First-principles data

GaAlSc6Si4 (space group C2/m), (001) biaxial strain, ε = +1.6%; DFT (PBEsol); density of states within about 0.4 eV of the Fermi level 0.569 states/eV per atom; energy relative to the unstrained cell 7.207 meV/atom; mean in-plane stress, positive in tension 3.798 GPa